First-principles data

compound & space group & method & heat released on formation per unit weight in the random phase approximation [kJ/g] \\
\hline
yttrium aluminum silicide YAl2Si2 & P-3m1 & derived from the RPA on formation and cohesion (on PBEsol's orbitals) & 0.994 \\
yttrium aluminum boride YAlB4 & Cmmm & derived from the RPA on formation and cohesion (on PBEsol's orbitals) & 1.983 \\